Q: What does LDA give for K4Mg4Sb3As (I4mm) (remark: doubtful)?
A: The harmonic mean of the directional hole effective masses is 0.525 m0.

Task: estimate the PBE+D3 result for MgHgZnTe3 (P3m1).
Answer: harmonic mean of the directional hole effective masses 0.128 m0

Q: What does r2SCAN+D3(BJ) give for Sn2S3Se (C2/m)?
A: The harmonic mean of the directional hole effective masses is 0.470 m0.

Task: estimate the rev-vdW-DF2 result for 2H-WTe2 (P63/mmc) (remark: doubtful).
Answer: harmonic mean of the directional hole effective masses 0.480 m0

Task: estimate the GGA-PBEsol result for ScInAlN3 (P21/m).
Answer: harmonic mean of the directional hole effective masses 0.639 m0

Task: estimate the GLLB-SC result for Si3Ge3N8 (R-3m).
Answer: harmonic mean of the directional hole effective masses 0.868 m0

Task: estimate the GGA-PBE result for Sc2AlInSi4O14 (C2).
Answer: harmonic mean of the directional hole effective masses 2.646 m0

Q: What does GGA-PBEsol give for an atomically thin sheet of ZrSn2Se5S?
A: The harmonic mean of the directional hole effective masses is 0.314 m0 and the ΔE_mix vs. isostructural 2D ZrSn2S6 and 2D ZrSn2Se6 is -11.43 meV/atom.

Q: What does GGA-PBE give for CdInAlO4 (R3m)?
A: The harmonic mean of the directional hole effective masses is 2.786 m0, the isotropic shear modulus μ (Hill approximation) is 38.34 GPa, the Hill-averaged Young's modulus is 106.0 GPa, the C11 is 203.9 GPa and the C12 is 109.7 GPa.

Q: What does r²SCAN give for YScN2 (P4/mmm)?
A: The harmonic mean of the directional hole effective masses is 0.366 m0.

Task: estimate the PBE+D3(BJ) result for GaTeCl (Pnnm).
Answer: harmonic mean of the directional hole effective masses 0.357 m0

Q: What does r²SCAN give for Pb2BiSb3O6S6 (P1)?
A: The harmonic mean of the directional hole effective masses is 1.470 m0.